DFT results

Fe2P-type Ni2P, neutral V_Ni defect (4-fold site), 27-atom host supercell, Ni-rich regime / SevenNet-l3i5 (machine-learned potential) / energy of formation 0.68 eV
NbC (110) (F-43m), 3.4 Å thick / GGA-PBE / work function Φ 4.21 eV; vs measured: NbC (Fm-3m): work function = 4.02 eV (298 K)
GaAl2N3 (P3m1), neutral V_N defect (next to 1 Al and 3 Ga), simulation box of 24 atoms / GGA-PBEsol (remark: doubtful) / total magnetic moment per cell 0.120 μB / largest atomic spin magnetic moment 0.016 μB
Fe2CoNi (Cm), (010) surface, 3.8 Å film / DFT-LDA / calculated band-gap energy 0.00 eV